Q: What does DFT-r2SCAN give for LaIrZnAl [R3m]?
A: The number of electrons in occupied 3d states per Zn atom is 9.9, the barycentre of the filled part of the Zn 3d band referenced to the Fermi energy is -7.48 eV, the number of electrons in occupied 3p states per Al atom is 2.4 and the barycentre of the filled part of the Al 3p band referenced to the Fermi energy is -3.01 eV.

Q: What does DFT-r2SCAN give for the titanium copper nitride Ti$_{3}$CuN [#63]?
A: The number of electrons in occupied 3d states per Ti atom is 2.8, the barycentre of the filled part of the Ti 3d band referenced to the Fermi energy is -1.93 eV, the number of electrons in occupied 3d states per Cu atom is 9.6, the barycentre of the filled part of the Cu 3d band referenced to the Fermi energy is -3.63 eV, the number of electrons in occupied 2p states per N atom is 4.2 and the barycentre of the filled part of the N 2p band referenced to the Fermi energy is -5.32 eV.

Task: estimate the DFT-r2SCAN result for wurtz-kesterite ZnLi$_{2}$GeSe$_{4}$.
Answer: number of electrons in occupied 3d states per Zn atom 10, centroid of the occupied Zn 3d PDOS (E$_{VBM}$ = 0) -6.05 eV, number of electrons in occupied 4s states per Ge atom 1.3, centroid of the occupied Ge 4s PDOS (E$_{VBM}$ = 0) -9.27 eV, number of electrons in occupied 4p states per Ge atom 2.2 and number of electrons in occupied 4p states per Se atom 4.9

Q: What does r²SCAN+U give for FeTiP$_{2}$O$_{8}$ [#1]?
A: The number of electrons in occupied 2p states per O atom is 5.0 and the centroid of the occupied O 2p PDOS (E$_{VBM}$ = 0) is -5.61 eV.

Task: estimate the DFT-r2SCAN result for the lead magnesium fluoride PbMgF$_{6}$ [#148].
Answer: number of electrons in occupied 6s states per Pb atom 0.8, centroid of the occupied Pb 6s PDOS (E$_{VBM}$ = 0) -5.72 eV, number of electrons in occupied 6p states per Pb atom 0.6, centroid of the occupied Pb 6p PDOS (E$_{VBM}$ = 0) -2.47 eV, number of electrons in occupied 2p states per F atom 5.6 and centroid of the occupied F 2p PDOS (E$_{VBM}$ = 0) -1.01 eV

Task: estimate the DFT-r2SCAN result for Fe (elemental iron) [#194].
Answer: number of electrons in occupied 3d states per Fe atom 6.7 and barycentre of the filled part of the Fe 3d band referenced to the Fermi energy -2.86 eV

Task: estimate the DFT-r2SCAN result for FeRh5Zn2B2 [P4/mbm].
Answer: number of electrons in occupied 2p states per B atom 2.4 and barycentre of the filled part of the B 2p band referenced to the Fermi energy -4.93 eV

Task: estimate the DFT-r2SCAN result for intermetallic MgNb$_{3}$Co$_{8}$ [#156].
Answer: number of electrons in occupied 4d states per Nb atom 4.5, barycentre of the filled part of the Nb 4d band referenced to the Fermi energy -2.36 eV, number of electrons in occupied 3d states per Co atom 7.7 and barycentre of the filled part of the Co 3d band referenced to the Fermi energy -2.79 eV

Q: What does DFT-r2SCAN give for the lutetium zinc oxide Lu$_{2}$ZnO$_{4}$ [#12]?
A: The number of electrons in occupied 5d states per Lu atom is 1.2, the centroid of the occupied Lu 5d PDOS (E$_{VBM}$ = 0) is -2.85 eV, the number of electrons in occupied 4f states per Lu atom is 14, the centroid of the occupied Lu 4f PDOS (E$_{VBM}$ = 0) is -1.74 eV, the number of electrons in occupied 3d states per Zn atom is 9.9 and the centroid of the occupied Zn 3d PDOS (E$_{VBM}$ = 0) is -5.19 eV.

Q: What does DFT-r2SCAN give for intermetallic Hf$_{2}$PdPt [#38]?
A: The number of electrons in occupied 5d states per Hf atom is 2.9, the barycentre of the filled part of the Hf 5d band referenced to the Fermi energy is -2.78 eV, the number of electrons in occupied 4d states per Pd atom is 9.1, the barycentre of the filled part of the Pd 4d band referenced to the Fermi energy is -4.13 eV, the number of electrons in occupied 5d states per Pt atom is 8.8 and the barycentre of the filled part of the Pt 5d band referenced to the Fermi energy is -4.28 eV.

Task: estimate the DFT-r2SCAN result for V2FeCoIr2Al2 [P-4m2].
Answer: number of electrons in occupied 5d states per Ir atom 8.0, barycentre of the filled part of the Ir 5d band referenced to the Fermi energy -4.04 eV, number of electrons in occupied 3p states per Al atom 2.6 and barycentre of the filled part of the Al 3p band referenced to the Fermi energy -4.24 eV

Task: estimate the r²SCAN+rVV10 result for the barium indium phosphide BaIn$_{2}$P$_{2}$ [#14].
Answer: number of electrons in occupied 5p states per Ba atom 6.0, centroid of the occupied Ba 5p PDOS (E$_{VBM}$ = 0) -13.51 eV, number of electrons in occupied 5s states per In atom 1.1, centroid of the occupied In 5s PDOS (E$_{VBM}$ = 0) -5.72 eV, number of electrons in occupied 5p states per In atom 1.9 and number of electrons in occupied 3p states per P atom 4.1

Q: What does DFT-r2SCAN give for La4Ni3Ir [Pmm2]?
A: The number of electrons in occupied 5d states per La atom is 2.3, the barycentre of the filled part of the La 5d band referenced to the Fermi energy is -2.17 eV, the number of electrons in occupied 4f states per La atom is 0.2, the barycentre of the filled part of the La 4f band referenced to the Fermi energy is -1.69 eV, the number of electrons in occupied 3d states per Ni atom is 8.9 and the barycentre of the filled part of the Ni 3d band referenced to the Fermi energy is -1.74 eV.

Task: estimate the DFT-r2SCAN result for La3Ni3In8 [C2/m].
Answer: number of electrons in occupied 5s states per In atom 1.1, barycentre of the filled part of the In 5s band referenced to the Fermi energy -5.74 eV, number of electrons in occupied 5p states per In atom 2.0 and barycentre of the filled part of the In 5p band referenced to the Fermi energy -2.74 eV

Q: What does r²SCAN+rVV10 give for ZnHPO$_{4}$·H$_{2}$O [#2]?
A: The number of electrons in occupied 3d states per Zn atom is 10, the centroid of the occupied Zn 3d PDOS (E$_{VBM}$ = 0) is -3.73 eV, the number of electrons in occupied 1s states per H atom is 0.4, the centroid of the occupied H 1s PDOS (E$_{VBM}$ = 0) is -7.43 eV, the number of electrons in occupied 3p states per P atom is 1.1 and the centroid of the occupied P 3p PDOS (E$_{VBM}$ = 0) is -5.35 eV.

Q: What does DFT-r2SCAN give for AuGaSn [P-1]?
A: The number of electrons in occupied 5d states per Au atom is 9.5, the barycentre of the filled part of the Au 5d band referenced to the Fermi energy is -5.42 eV, the number of electrons in occupied 4s states per Ga atom is 1.3, the barycentre of the filled part of the Ga 4s band referenced to the Fermi energy is -6.36 eV, the number of electrons in occupied 4p states per Ga atom is 2.1 and the barycentre of the filled part of the Ga 4p band referenced to the Fermi energy is -3.90 eV.